- trigonal BiO$_{6}$Ra$_{2}$Ta (No. 156): HSE06 ΔH$_{f}$ -2.33 eV per atom
- cubic Au$_{2}$CaGd (No. 225): r2SCAN V/N 23.4 A^3/atom
- tetragonal BeNiSi$_{2}$V$_{2}$ (No. 115): r2SCAN+rVV10 ΔH$_{f}$ -0.54 eV per atom
- monoclinic CdO$_{7}$S$_{2}$ (No. 15): r2SCAN+rVV10 crystal density 3.24 g cm⁻³, atomization energy per atom 4.11 eV per atom
- Ba3GaO3(BO3) (P21), no spin: r2SCAN+U V/N 16.5 A^3/atom
- hexagonal BaPbZn (No. 194): PBE net magnetization 0.00 μB/atom
- hexagonal B$_{3}$Ca$_{2}$Rh$_{6}$ (No. 187): r2SCAN crystal density 8.01 g cm⁻³, formation energy with respect to competing phases 21 meV/atom, atomization energy per atom 5.64 eV per atom, density of states at the Fermi level 0.32 per eV per atom
- monoclinic K$_{2}$Mn$_{3}$S$_{4}$ (No. 12): r2SCAN+rVV10 ΔH$_{f}$ -1.26 eV per atom
- rhombohedral Mo$_{6}$NaSe$_{8}$ (No. 148): r2SCAN crystal density 6.36 g cm⁻³, formation energy with respect to competing phases 20 meV/atom, atomization energy per atom 4.38 eV per atom, density of states at the Fermi level 0.58 per eV per atom
- monoclinic I$_{2}$NbSe$_{2}$ (No. 12): HSE06 calculated smallest direct band-gap energy E$_{g}$,dir 1.88 eV
- orthorhombic Ba$_{3}$O$_{11}$Tc$_{2}$Ti$_{2}$ (No. 35): r2SCAN crystal density 6.36 g cm⁻³, formation energy with respect to competing phases 32 meV/atom, atomization energy per atom 6.11 eV per atom
- monoclinic CLi$_{5}$N$_{3}$ (No. 8): r2SCAN crystal density 2.03 g cm⁻³, atomization energy per atom 3.90 eV per atom